| formula | symmetry | theory | result |
|---|---|---|---|
| monoclinic ScHf2ZrP4 | P2/m | r²SCAN | plasma energy 5.45 eV; √⟨v_F²⟩ 7.43 ×10⁵ m/s; resistivity–mean free path product (ρλ) 13.0 ×10⁻¹⁶ Ω m²; minimum unscreened plasma frequency 5.29 eV; largest principal plasma frequency 5.56 eV; resistivity × MFP along the best axis 12.6 ×10⁻¹⁶ Ω m² |
| monoclinic Pb2PuI6 | C2/m | r²SCAN+rVV10 | minimum Pu–I interatomic distance 3.21 Å; minimum Pb–I interatomic distance 3.24 Å |
| hexagonal Cu10Al3 | P6_3/m | r²SCAN | theoretical bandgap energy 0.00 eV |
| monoclinic Rh4Sn3Sb | Pm | r²SCAN | EFG Vzz (Sb) 8.14 ×10²¹ V/m²; η of the EFG at Sb 0.90; magnitude of CQ(Sb) 107 MHz; highest nuclear quadrupole resonance frequency of antimony 28.8 MHz |